Simulation summary

Within hybrid DFT (HSE06), a Li_i-Zn_Ga pair in monoclinic gallium oxide (lowest formation energy configuration for each q) (remark: not checked against measurements) is found to have a charge-state +2 relaxation volume, Fermi level pinned to the valence band edge of 12.8 Å3 and a defect relaxation volume in charge state +2 at E_F = E_CBM of 27.7 Å3.

A Cl_C-Be_Si pair in 4H-silicon carbide (lowest formation energy configuration for each q) was studied in hybrid DFT (HSE06) (remark: not checked against measurements), where its charge-state +1 relaxation volume, Fermi level pinned to the valence band edge equals 6.8 Å3, its defect relaxation volume in charge state +1 at E_F = E_CBM equals 7.1 Å3, its ∂E^f/∂ε_biax, (001) plane, tensile ε > 0, q = +1, E_F = VBM equals -216 meV/%, its rate of change of the formation energy with uniaxial-stress tensile strain along [100], q = +1, Fermi energy at the valence band edge, lowest value over orientations equals -89 meV/% and its formation energy change per unit tensile strain under [100] uniaxial stress, highest value over orientations, q = +1, E_F at the valence band maximum equals -83 meV/%.